Calculated properties

GW (G0W0@r2SCAN) predicts that alpha-KHF₂ has a calculated band-gap energy of 12.25 eV. HSE06 gives Cu₂TeS in P4̄m2 a calculated band-gap energy of 0.00 eV.